According to GFN1-xTB (tight binding), AlB3N4 (Pmm2, orthorhombic) (at 4 GPa) has a V/N of 10 A^3/atom.
At the PET-OMAD-S (machine-learned potential) level, TaWAs2 (Pmm2) (-0.5% uniaxial strain along [001]) shows a V/N of 16 A^3/atom.
At the r²SCAN level, GeScGaSe4 (I-4m2, tetragonal) (remark: doubtful: it includes the strain energy of another functional's geometry) shows a formation enthalpy of -0.8 eV/atom.
According to PBEsol, intermetallic CoMn (R-3m, rhombohedral) (remark: doubtful) has a magnetic moment per atom of 0.2 μB per atom.